When the (010) surface of monoclinic In2AlP3 [Cm] (12.2 Å film) is calculated with PBEsol+D3(BJ) (remark: doubtful: it includes the strain energy of another functional's geometry), the specific surface energy is 1.1 J/m2.

When the (010) surface of Mn2Fe2Co [Fmmm] (5.9 Å film) is calculated with r²SCAN, the calculated E_gap is 0.0 eV.